Within DFT (LDA), monoclinic ordered Y3Ta0.5Nb0.5O7 (C2) (remark: doubtful: it includes the strain energy of another functional's geometry) is found to have a ΔE_mix vs. C2221 Y3TaO7 and C2221 Y3NbO7 of 0.083 meV atom⁻¹.